{"formula": "Zr2TaRu6In3", "sg": "Cmmm", "xc": "PBEsol", "remark": "without LO-TO splitting", "ω_max(Γ) [cm⁻¹]": 236}
{"formula": "NiAs-type VS", "sg": "P63/mmc", "xc": "r2SCAN", "remark": "without LO-TO splitting", "ω_max(Γ) [cm⁻¹]": 400}